{"compound": "α-Ga2O3", "space_group": "R-3c", "system": "interstitial Ni, charge +2, 2 unpaired electrons, no free-carrier scattering, averaged over directions", "method": "r2SCAN + T-matrix and Boltzmann transport", "remark": "this method missed its lab check on dopants that give free carriers; the defect's scattering is probably a little low; leaves out scattering by the defect's spin or reorientation", "κ_lat(300 K) at a defect concentration of 1×10¹⁷ cm⁻³ [W/m·K]": 16.3, "lattice component of the thermal conductivity at 300 K with 1 × 10¹⁸ defects per cm³ [W/m·K]": 16.3, "phonon thermal conductivity at 300 K and a defect density of 1 × 10¹⁹ cm⁻³ [W/m·K]": 15.9, "k_ph (300 K, defect conc. 1e20 cm⁻³) [W/m·K]": 13.4, "κ_lat(300 K) at a defect concentration of 1×10²¹ cm⁻³ [W/m·K]": 7.58}
{"compound": "monoclinic HfO2", "space_group": "P21/c", "system": "Cu on Hf's site, charge -2, 1 unpaired electron, Cu relaxed off the site, no free-carrier scattering, averaged over directions", "method": "r2SCAN + T-matrix and Boltzmann transport", "remark": "this method missed its lab check on dopants that give free carriers; the defect's scattering is probably a little low; leaves out scattering by the defect's spin or reorientation; the host's anharmonic force constants fit less well than usual", "κ_lat(300 K) at a defect concentration of 1×10¹⁷ cm⁻³ [W/m·K]": 13.0, "lattice component of the thermal conductivity at 300 K with 1 × 10¹⁸ defects per cm³ [W/m·K]": 13.0, "phonon thermal conductivity at 300 K and a defect density of 1 × 10¹⁹ cm⁻³ [W/m·K]": 12.6, "k_ph (300 K, defect conc. 1e20 cm⁻³) [W/m·K]": 10.3, "κ_lat(300 K) at a defect concentration of 1×10²¹ cm⁻³ [W/m·K]": 5.28}
{"compound": "MgO", "space_group": "Fm-3m", "system": "interstitial P, charge -1, no free-carrier scattering", "method": "HSE06 (partly with r2SCAN force constants) + T-matrix and Boltzmann transport", "remark": "the same calculation in r2SCAN missed its lab check on dopants that give free carriers; the defect's scattering is probably a little low", "κ_lat(300 K) at a defect concentration of 1×10¹⁷ cm⁻³ [W/m·K]": 54.8, "lattice component of the thermal conductivity at 300 K with 1 × 10¹⁸ defects per cm³ [W/m·K]": 54.3, "phonon thermal conductivity at 300 K and a defect density of 1 × 10¹⁹ cm⁻³ [W/m·K]": 50.0, "k_ph (300 K, defect conc. 1e20 cm⁻³) [W/m·K]": 31.8, "κ_lat(300 K) at a defect concentration of 1×10²¹ cm⁻³ [W/m·K]": 11.7}
{"compound": "beta-silicon nitride", "system": "B dopant on a Si site, uncharged, 1 unpaired spin per defect, 1×10^20 defects per cm³, mean over directions", "method": "r2SCAN + T-matrix and Boltzmann transport", "remark": "this method missed its lab check; leaves out scattering by the defect's spin or reorientation; this method makes the pure crystal's conductivity far too high", "300 K lattice thermal conductivity with phonon MFPs boundary-limited to 20 nm [W/m·K]": 20.6, "300 K lattice thermal conductivity with phonon MFPs boundary-limited to 100 nm [W/m·K]": 47.7, "300 K lattice thermal conductivity with phonon MFPs boundary-limited to 1000 nm [W/m·K]": 99.2}